First-principles data

Tersoff (force field) run on GeSi5 (#10), at 3 GPa (remark: without LO-TO splitting) finished: highest phonon wavenumber at q = 0 (without LO–TO splitting) = 552 cm-1
LAK run on TaNbN (#8) finished: D(E) averaged from about 0.2 eV below to about 0.2 eV above EF = 0.329 states/eV per atom
GGA-PBE run on PdNi7Ge7Si (#6), ε_biax = -1.6% in the (001) plane finished: distance from Ni to its farthest first-shell neighbor = 2.955 Å, lattice strain Δd/d0 of the (001) planes = 1.837 %
GFN1-xTB (tight binding) run on SiGeC14 (#44), ε_biax = -0.75% in the (100) plane finished: volume per atom = 7.0 Å³/atom
PW91 run on TiSnPt2S8 (C2/m) finished: effective mass of electrons = 0.40 m₀
GGA-PBEsol run on MoOs2Al (#225) finished: D(E) averaged from about 0.2 eV below to about 0.2 eV above EF = 0.610 states/eV per atom, Fermi velocity averaged over the Fermi surface = 3.594 10⁵ m/s, GH = 121.4 GPa, Young's modulus (Voigt–Reuss–Hill average) = 321.2 GPa, elastic constant C11 = 422.5 GPa, elastic constant C12 = 242.1 GPa
rev-vdW-DF2 run on RuNi3CuAl5 (#99), shear strain of +1.2% between the [100] and [001] directions finished: D(E) averaged from about 0.2 eV below to about 0.2 eV above EF = 0.329 states/eV per atom, elastic strain energy = 0.553 meV atom⁻¹, shear stress component = 1.200 GPa
GGA-PBE run on FeCuZnAl (P4mm), at 8 GPa finished: volume per atom = 12.2 Å³/atom
LDA run on Ge11Si3 (#8) finished: directionally averaged hole effective mass (harmonic mean) = 0.066 m₀
GGA-PBE run on Pb2CdAs2 (#36), shear strain of +4.5% between the [100] and [001] directions (remark: doubtful) finished: effective mass of electrons = 0.35 m₀
GGA-PBEsol run on SrSnO3 (#148) finished: static εr = 10.9 [experiment: SrSnO3 (perovskite, Pnma): static permittivity = 18 (ceramic, 293 K, at 1 MHz)]
LDA run on GeScSb3S7 (#156), [0001] axis strained by -3%, remaining dimensions unchanged finished: theoretical band gap = 0.29 eV
GGA-PBEsol run on Sn (Fm-3m) (remark: doubtful) finished: relative energy (diamond lattice taken as zero) = -2.98 meV atom⁻¹
GGA-PBE run on WMoO6 (#123) (remark: doubtful: the gap is so narrow that the bands may be inverted) finished: effective mass of electrons = 0.22 m₀
PET-OMAD-S+D3(BJ) (machine-learned potential) run on TeSe5 (#5), at 3 GPa (remark: without LO-TO splitting) finished: highest phonon wavenumber at q = 0 (without LO–TO splitting) = 219 cm-1
GGA-PBEsol run on Ba3ZrTi2O9 (Pmm2), -1% uniaxial strain along [001] finished: distance from Ti to its farthest first-shell neighbor = 2.035 Å, average lateral strain = 0.220 %
r²SCAN run on 2H-AlP finished: elastic constant C13 = 43.96 GPa, elastic constant C33 = 188.4 GPa, elastic constant C44 = 41.42 GPa, νH = 0.265, Vickers hardness (empirical model) = 7.642 GPa, longitudinal wave velocity of the polycrystalline aggregate = 8.215 km/s [experiment: AlP (zincblende, F-43m): Vickers hardness = 9.4 GPa]
GLLB-SC run on In2GaP3 (#8), ε_biax = -1.5% in the (001) plane finished: directionally averaged hole effective mass (harmonic mean) = 0.230 m₀
PW91 run on HfVN2F2 (#6) (remark: doubtful: it includes the strain energy of another functional's geometry) finished: formation energy from the elements = -2.05 eV/atom
r²SCAN run on HfSnO4 (#51) finished: distance from Sn to its farthest first-shell neighbor = 2.066 Å
GGA-PBEsol run on SnC (#186), shear strain of +3% between the [1-100] and [11-20] directions finished: directionally averaged hole effective mass (harmonic mean) = 0.193 m₀, elastic strain energy = 3.947 meV atom⁻¹, shear stress component = 2.654 GPa
PW91 run on TmN (Fm-3m) finished: net magnetic moment μ = 0.95 μB/atom
GGA-PBEsol run on K2Ag2SeTe (#99), [001] axis strained by +2.4%, remaining dimensions unchanged (remark: without LO-TO splitting) finished: highest phonon wavenumber at q = 0 (without LO–TO splitting) = 139 cm-1
GGA-PBEsol run on Ca2AsCl (P3m1), +3% biaxial strain in the (0001) plane, other dimensions held finished: static εr = 11.1